First-principles data

reaction Ru(EtCp)(dmpd)* → Ru(EtCp)* + dmpd* on Ru(0001) precovered with 1.3 (EtCp) per nm², 1.59 nm² cell, dmpd: 2,4-dimethylpentadienyl by RPBE//rev-vdW-DF2 (remark: only an estimate, as no saddle converged; the clean surface's value is doubtful; it binds differently on the clean surface) => energy of the transition state less that on the clean surface, both relative to the gas 2.00 eV